compound & symmetry & system & functional & remark & result \\
\hline
Al4P3Sb & R3m & - & PBEsol & - & formation energy from the elements -0.40 eV atom⁻¹ \\
AgHf2N3 & R-3m & (11-20) surface, 4.9 Å film & PBEsol & - & electron affinity (EA) 3.80 eV \\
TeSe$_{3}$O$_{12}$ & #2 & - & PBE & - & effective mass of electrons 0.71 m_0 \\
GeSb2SeTe3 & R3m & sheet, 2 layers & HSE03 & doubtful: the step to a band edge, which was taken from another method's bands, may not hold here & workfunction 4.05 eV \\